DFT results

- monoclinic Al$_{19}$Co$_{6}$ (space group C2/m), temperature: 1000: PET-MAD, by classical dynamics linear thermal expansivity α averaged over 300–1000 K in MD with a foundation potential 12.1 10⁻⁶/K